Simulation summary

[r2SCAN+U+rVV10] CaMn2Si4O12 (P-1): exfoliation energy = 15.8 meV/Å^2
[r2SCAN+D4] Nb2S5 (P321): exfoliation energy = 11.5 meV/Å^2, E_exf (no vdW term) = 5.1 meV/Å^2